DFT results

Ag3Mn2F7 (space group Cm); r2SCAN+U; energy of formation: -2.04 eV per atom
Sr3V2W2O12 (space group P4/mmm); r2SCAN+U; energy of formation: -2.74 eV per atom
Ba2VO2(PO4) (space group Cmcm); r2SCAN+U; energy of formation: -2.88 eV per atom
Li3Co2VO6 (space group C2); r2SCAN+U; energy of formation: -1.97 eV per atom
BaLuCuTeS2 (space group Cmcm); HSE06; energy of formation: -1.69 eV per atom
CaRe2B2 (space group I4/mmm); PBE; energy of formation: -0.09 eV per atom
KCrBr3 (space group C2/c); r²SCAN; energy of formation: -1.40 eV per atom
VOICl6 (space group P-1); r2SCAN+D4; energy of formation: -1.04 eV per atom
RbFeSiO4 (space group Cm); PBE; energy of formation: -2.07 eV per atom
LiI7O18 (space group P3); r2SCAN+rVV10; energy of formation: -0.39 eV per atom
Th6Bi2Sb (space group I4/mmm); r2SCAN+rVV10; energy of formation: -0.59 eV per atom
VOs (space group Pm-3m); PBEsol; energy of formation: -0.22 eV per atom